Calculated properties

Q: What does r2SCAN on HSE06 geometries give for a carbon–tin defect pair (Cᵢ–Sn(Si)) in silicon (Si) (charge +1, spin 1/2, about Cs symmetry, nucleus: Si with 1 C at 1.82 Å and 3 Si at 2.34 to 2.40 Å, 1.82 Å from the atom with the most spin) (remark: sensitive to the k-mesh; rough, as it's sensitive to the k-mesh; the isotropic part lacks core polarization)?
A: The ²⁹Si isotropic hyperfine coupling constant is 25.6 MHz and the anisotropic ²⁹Si hyperfine constant b (A∥ = a + 2b) is -1.16 MHz.